{"compound": "Bi2Se2Te", "system": "sheet, +1.5% biaxial strain in its plane", "method": "HSE06@PBE", "electron affinity [eV]": 4.86}
{"compound": "BN", "space_group": "Fmm2, No. 42", "system": "(010) plane strained biaxially by +1.2%", "method": "GFN1-xTB (tight binding)", "lowest optical phonon at the zone centre (negative if imaginary) [cm⁻¹]": 646.9}
{"compound": "CrTe₂", "system": "two-dimensional structure", "method": "GGA-PBE", "remark": "not the ground state", "net magnetic moment [μB/atom]": 0.79}
{"compound": "F₂STi", "space_group": "P4/mmm, No. 123", "method": "AM05", "volume [Å³/atom]": 17.6}